{"compound": "Mg2Sc6FeCo3", "space_group": "I4mm", "method": "DFT-PBEsol", "mixing enthalpy with respect to P4/mmm MgSc3Co2 and P4/mmm MgSc3Fe2 [meV/atom]": -8.103, "VRH Poisson's ratio": 0.280, "longitudinal wave speed cL in a polycrystal [km/s]": 5.464, "transverse sound velocity vt of the polycrystalline aggregate [km/s]": 3.022, "ΘD (elastic) [K]": 387.5}